DFT-PBE run on YFe5 (space group P6/mmm) finished: largest site-resolved magnetic moment = 2.10 μ_B, spontaneous magnetization = 1.31 T, absolute DOS spin polarization at EF = 17 %, ferromagnetic stabilization energy relative to the lowest competing magnetic order = 63 meV per magnetic atom
PBEsol+DMFT at 600 K with a fixed double counting run on V₂FePt₃ (space group Cmmm), double counting: fixed, kelvin: 600 finished: percentage of magnetic-ion-derived states at the poorer edge of the DMFT gap Eg, reported as 0 if Eg is zero or set by a wide band = 0.0 %